ScLiSn (space group F-43m) / DFT (PBE) / density 4.473 g/cm³ / mean distance to the nearest neighbour 2.740 Å / lattice constant a 6.328 Å / mean distance from the Li site to its 8 nearest neighbours 2.740 Å
hexagonal close-packed zinc / DFT (PBEsol) / density 7.802 g/cm³ / mean distance to the nearest neighbour 2.678 Å; vs expt.: density 7.14 g/cm³ (hexagonal close-packed)
CdCuAl4O8 (space group F-43m), biaxial ε_∥ = +2%, (001) plane / DFT (PBE) / density 4.675 g/cm³ / mean distance to the nearest neighbour 1.945 Å / shortest distance from Cu to its first shell of neighbours 2.037 Å / longest distance from Cu to its first shell of neighbours 2.037 Å / strain normal to the (001) plane -2.920 %
hcp yttrium / DFT (r2SCAN) / density 4.408 g/cm³ / mean distance to the nearest neighbour 3.554 Å / lattice constant a 3.686 Å / lattice constant c 5.694 Å / mean distance from the Y site to its 12 nearest neighbours 3.620 Å; vs expt.: density 4.47 g/cm³ (hcp, 293 K), a = 3.648 Å (α, powder, minor phase in V-Ti-Cr-Fe alloy, XRD Rietveld refinement)
CrMoO6 (space group P4/n) / DFT (PBEsol) / density 3.893 g/cm³ / mean distance to the nearest neighbour 1.707 Å / lattice constant a 4.878 Å / lattice constant c 8.746 Å / mean distance from the Cr site to its 5 nearest neighbours 1.741 Å
TiInP2 (space group P4/mmm) / DFT (r2SCAN) / density 5.048 g/cm³ / mean distance to the nearest neighbour 2.596 Å / lattice constant a 3.671 Å / lattice constant c 5.483 Å / mean distance from the Ti site to its 6 nearest neighbours 2.644 Å
HfV2Nb2N5 (space group R3m) / DFT (r2SCAN) / density 8.829 g/cm³ / mean distance to the nearest neighbour 2.144 Å / lattice constant a 3.061 Å / lattice constant c 37.30 Å / mean distance from the V site to its 6 nearest neighbours 2.102 Å
YNb (space group Pm-3m) / DFT (PBEsol) / density 6.758 g/cm³ / mean distance to the nearest neighbour 3.073 Å / lattice constant a 3.548 Å / shortest distance from Nb to another atom 3.073 Å
Tl3AsO3 (space group R3m) / DFT (r2SCAN) / density 8.303 g/cm³ / mean distance to the nearest neighbour 2.131 Å / lattice constant a 8.806 Å / lattice constant c 6.576 Å / mean distance from the O site to its first shell of neighbours 1.789 Å
Te2MoO9 (space group P4/mmm) / DFT (PBE) / density 4.942 g/cm³ / mean distance to the nearest neighbour 1.903 Å / lattice constant a 3.814 Å / lattice constant c 11.44 Å / mean distance from the Te site to its 6 nearest neighbours 1.909 Å
TiSi2O6 (space group C2) / DFT (PBE) / density 2.400 g/cm³ / mean distance to the nearest neighbour 1.653 Å / lattice constant a 9.479 Å / lattice constant b 5.059 Å / lattice constant c 5.775 Å / β of the conventional cell 91.16 °
VNb2N3 (space group C2/m) / DFT (r2SCAN) / density 7.609 g/cm³ / mean distance to the nearest neighbour 2.091 Å / lattice constant a 13.21 Å / lattice constant b 3.052 Å / lattice constant c 6.181 Å / β of the conventional cell 102.5 °